First-principles data

## gas-phase dissociative ionization e⁻ + AlH(OEt) → AlH + OEt⁺ (rearranged) + 2 e⁻
ωB97M-V//ωB97X-D3(BJ) results
remark: not checked against measurements
thermochemical threshold energy at 0 K: 9.49 eV

## gas-phase dissociative ionization e⁻ + SbH2(NMe2) → SbH2 + NMe2⁺ + 2 e⁻
r2SCAN-D4//ωB97X-D3(BJ) results
remark: not checked against measurements; a ground state's spin is unsure; the ion is taken intact, though it has a lower isomer
thermochemical threshold energy at 0 K: 10.40 eV

## the gas-phase dissociative ionization e⁻ + WHCl5 → WHCl4⁺ + Cl + 2 e⁻
r2SCAN-D4//ωB97X-D3(BJ) results
remark: not checked against measurements
thermochemical threshold energy at 0 K: 10.38 eV

## the gas-phase dissociative ionization e⁻ + MoO2Cl2(NMe3) → MoO2Cl2 + NMe3⁺ + 2 e⁻
PBE0-D3(BJ)//ωB97X-D3(BJ) results
remark: not checked against measurements
thermochemical threshold energy at 0 K: 8.42 eV

## gas-phase ion-pair formation e⁻ + AlHMe2 → AlHMe⁺ + CH3⁻ + e⁻
B2GP-PLYP-D3(BJ)//ωB97X-D3(BJ) results
remark: not checked against measurements
thermochemical threshold energy at 0 K: 10.05 eV

## gas-phase dissociative electron attachment e⁻ + TeCl(OiPr) → TeCl⁻ + OiPr
B2GP-PLYP-D3(BJ)//ωB97X-D3(BJ) results
remark: not checked against measurements
thermochemical threshold energy at 0 K: 0.09 eV

## gas-phase dissociative electron attachment e⁻ + In(SiMe3)Cl2 → InCl2⁻ + SiMe3
r2SCAN-D4//ωB97X-D3(BJ) results
remark: not checked against measurements
thermochemical threshold energy at 0 K: -0.56 eV

## electron-induced heterolytic cleavage AlH₂(NCO) → AlH(NCO)⁺ + H⁻ in the gas phase
B2GP-PLYP-D3(BJ)//ωB97X-D3(BJ) results
remark: not checked against measurements
thermochemical threshold energy at 0 K: 10.27 eV

## gas-phase electron-impact dissociative ionization Sr(allyl) + e⁻ → allyl⁺ + Sr + 2e⁻
CCSD(T)//ωB97X-D3(BJ) results
remark: not checked against measurements
thermochemical threshold energy at 0 K: 9.59 eV

## the gas-phase dissociative electron attachment e⁻ + NiF2 → NiF + F⁻
r2SCAN-D4//ωB97X-D3(BJ) results
remark: not checked against measurements; an electronic state is unsure
thermochemical threshold energy at 0 K: 2.08 eV

## gas-phase negative ion formation via e⁻ + CHF₃ → CF₃⁻ + H
r2SCAN-D4//ωB97X-D3(BJ) results
remark: not checked against measurements
thermochemical threshold energy at 0 K: 2.76 eV

## dissociative electron attachment to gas-phase InH₃(CO) yielding H⁻ and InH₂(CO)
CCSD(T)//ωB97X-D3(BJ) results
remark: not checked against measurements
thermochemical threshold energy at 0 K: 2.37 eV

## the gas-phase dissociative ionization e⁻ + CH2SiH3 → SiH3CH⁺ (rearranged) + H + 2 e⁻, parent molecule: silylmethyl radical
r2SCAN-D4//ωB97X-D3(BJ) results
remark: not checked against measurements
thermochemical threshold energy at 0 K: 11.11 eV

## dissociative (e,2e) reaction of gas-phase YO leading to O⁺ and atomic Y
ωB97M-V//ωB97X-D3(BJ) results
remark: not checked against measurements; an atom's spin-orbit lowering may be too small
thermochemical threshold energy at 0 K: 20.70 eV

## process GeCl₃(g) + e⁻ → GeCl₂(g) + Cl⁺(g) + 2e⁻
PBE0-D3(BJ)//ωB97X-D3(BJ) results
remark: not checked against measurements
thermochemical threshold energy at 0 K: 15.00 eV

## gas-phase dissociative electron attachment e⁻ + SiH(OMe) → Si(OMe)⁻ + H
B2GP-PLYP-D3(BJ)//ωB97X-D3(BJ) results
remark: not checked against measurements
thermochemical threshold energy at 0 K: 2.69 eV